Compound; Space group; System; Theory; Remark; Result
trigonal In1 K2 S4 Sc1; #164; -; r²SCAN-L; -; mean atomic volume 23.3 Å³ per atom
triclinic Al1 Cl7 Se1; #1; P = 2 GPa; HSE06+D3(BJ); -; theoretical Eg (direct) 4.147 eV
monoclinic Pb6 S3 Se1 Te2; #12; shear strain of +3.6% between the [010] and [100] directions; HSE06; -; wavenumber of the lowest-lying optical phonon at the Brillouin zone centre (negative if imaginary) -41.66 cm^-1
rhombohedral Al1 Au1 Sr2; #160; -; HISS+SOC; -; "average DOS within approximately ±0.2 eV of the Fermi level 0.618 states/eV per atom; Fermi-surface average of vF 4.604 10⁵ m/s"
hexagonal Al1 La1 Ni1; #189; -; HSE06; doubtful: it includes the strain energy of another functional's geometry; E_form -0.54 eV atom⁻¹
tetragonal ordered In0.6Al0.4N; #119; -; PET-OMat-S (machine-learned potential); -; mean atomic volume 13.7 Å³ per atom
α-VIr; Cmmm; -1% uniaxial strain along [100]; SG4; without LO-TO splitting; highest phonon wavenumber at q = 0 (without LO–TO splitting) 348 cm^-1
Ga4Al2P5Sb; P3m1; -; r²SCAN+rVV10; doubtful: it includes the strain energy of another functional's geometry; E_form -0.43 eV atom⁻¹
hexagonal Ag3 Ti1; #194; (0001)-plane biaxial strain: -2%; PBEsol; without LO-TO splitting; highest phonon wavenumber at q = 0 (without LO–TO splitting) 209 cm^-1
tetragonal Cd1 Ge1 K2 Se4; #82; -; rMS-RPBEl; -; E_form -0.79 eV atom⁻¹
tetragonal Ir1 Nb1 Ni2 Ta2; #107; -; WC; -; average DOS within approximately ±0.4 eV of the Fermi level 0.924 states/eV per atom
monoclinic Ba1 O4; #15; -; OFR2; -; mean atomic volume 13.7 Å³ per atom